Simulation summary

Task: estimate the r²SCAN+rVV10 result for substitutional O at the Se site in a freestanding 2H-WSe$_{2}$ monolayer under a tensile biaxial strain of 4% (remark: not checked against measurements).
Answer: neutral defect formation energy referenced to O$_{2}$ gas and solid Se -1.11 eV

Task: estimate the r²SCAN+rVV10 result for freestanding monolayer 2H-MoS$_{2}$ with CH$_{3}$ at the S site (remark: the same atoms are lower as another defect; not checked against measurements).
Answer: formation energy when neutral (from graphite, H2 gas and α-S) 2.97 eV

Task: estimate the rev-vdW-DF2 result for Ti_W–V_S complex in free-standing monolayer 2H-WS$_{2}$ (remark: not checked against measurements).
Answer: formation energy when neutral (from hcp Ti, bcc W and α-S) 2.48 eV